Simulation summary

orthorhombic Cs5Nb2S4Br9 [Immm, No. 71], neutral niobium on the bromine site (site 1 of 3), 40-atom cell, from the pure elements
functional: r2SCAN meta-GGA
defect formation enthalpy ΔH_f: 9.1 eV

ytterbium trialuminide, film with its surfaces parallel to the (311) planes, about 8 Å thick, with Pb for the outermost Al
functional: MS-PBEl
average DOS within approximately ±0.2 eV of the Fermi level: 0.528 states/eV per atom

hexagonal Hf3C2Sb [P63/mmc, No. 194]
functional: BLYP
average DOS within approximately ±0.4 eV of the Fermi level: 0.350 states/eV per atom

trigonal BaCaAu2As2 [P-3m1, No. 164], (11-20) surface plane, 6.7 Å film
functional: HSE06 hybrid DFT
remark: doubtful: it includes the strain energy of another functional's geometry
specific surface energy: 0.8 J/m2

monoclinic YIr3 [C2/m, No. 12], (100) surface plane, 12.9 Å film
functional: HSE06 hybrid DFT
calculated band-gap energy: 0.0 eV
experiment: bulk YIr3 (R-3m): band gap = 0 eV (a metal, no gap)

rhombohedral HfTiNi2Si2 [R3m, No. 160], (11-20) surface plane, 7.9 Å film
functional: HSE06 hybrid DFT
calculated band-gap energy: 0.4 eV

LaAuO [R-3m], (11-20) surface, 8.1 Å film
functional: DFT (PBEsol)
ionisation energy: 3.7 eV

trigonal Sn2As2Te5 [P-3m1, No. 164], chlorine substituting for tellurium (next to 3 As and 3 Sn), 1 in 20
functional: r2SCAN+rVV10
remark: doubtful: the moment doesn't fit the electron count, so bands are partly filled on this k-mesh
total magnetization of the cell: 0.703 μB
maximum atom-resolved spin moment: 0.076 μB